DFT results

formula & space group & case & method & N(E) within ~0.4 eV of E$_{F}$ [states/eV per atom] \\
\hline
hafnium niobium titanium carbide (Hf$_{3}$Nb$_{3}$TiC$_{7}$) & Cm & neutral antisite Nb on the Hf sublattice (site 3 of 3), 42 atoms/cell & rev-vdW-DF2 & 0.274 \\